Simulation summary

Sc4GaGe3O4 (P-4m2) | r2SCAN | compression modulus 105 GPa
GaPON2 (P21) | r2SCAN | compression modulus 87 GPa
TlBaPrSc2Se2S4 (Cc) | r2SCAN | compression modulus 49 GPa
Tl2PdAs4Se6S2 (Cm) | r2SCAN+rVV10 | compression modulus 24 GPa
monoclinic Ti2O2N (C2/m, #12) | PBEsol | compression modulus 210 GPa
rock-salt neodymium monotelluride | r2SCAN+rVV10 | compression modulus 65 GPa
rhombohedral ScTi6B4N5 (R3m, #160) | PBEsol | compression modulus 276 GPa
orthorhombic ordered ScTa0.25Nb0.75O4 (Pmm2, #25) | r2SCAN | compression modulus 205 GPa
MgAl3Si5 (P-43m) | r2SCAN | compression modulus 75 GPa
rhombohedral Sc2B2N (R-3m, #166) | r2SCAN | compression modulus 199 GPa
tetragonal LiAgCdSnSe4 (I-4, #82) | r2SCAN | compression modulus 39 GPa
hexagonal Zr2B2C (P6_3/mmc, #194) | PBEsol | compression modulus 241 GPa
monoclinic In3Se2S2 (C2/m, #12) | r2SCAN | compression modulus 49 GPa
monoclinic TlAcO3 (P2_1/m, #11) | r2SCAN | compression modulus 88 GPa
hexagonal manganese bismuth (P6_3/mmc, #194) | r2SCAN | compression modulus 58 GPa
Fe3Ni2 (I4/mmm) | r2SCAN | compression modulus 182 GPa [experimental value: Fe0.60Ni0.40 (alloy, Fm-3m): bulk modulus 129 GPa (paramagnetic-state modulus)]
orthorhombic Zn2InNS2 (Cmc2_1, #36) | r2SCAN+rVV10 | compression modulus 96 GPa
NiGeS (Pbca) | r2SCAN+rVV10 | compression modulus 128 GPa
cubic MgVRu2 (Fm-3m, #225) | r2SCAN | compression modulus 209 GPa
Y2Ir3Ge5 (Ibam) | r2SCAN | compression modulus 153 GPa
Rh2PdSi (Pnma) | r2SCAN | compression modulus 223 GPa
trigonal PtAl3O6H2 (P-3m1, #164) | r2SCAN | compression modulus 221 GPa
monoclinic Ag2Ti2VO6(PO4) (P2_1, #4) | r2SCAN+rVV10 | compression modulus 96 GPa
monoclinic Cu3AgP8 (P2_1/c, #14) | PBEsol | compression modulus 97 GPa